At the optB88-vdW level, the vanadium tin platinum sulfide V2SnPtS8 (P3m1, trigonal) shows a magnetic moment per atom of 0.17 μB/atom. According to B1WC, Li3SbSe4 (I-42m, tetragonal) (lattice parameters set to Li3SbS4 values) has a calculated energy gap of 2.40 eV.